B1 Br2 Mg1 Na1 O3 Zn1 (R3, no. 146)
functional: SevenNet-l3i5 (machine-learned potential)
K_0: 29 GPa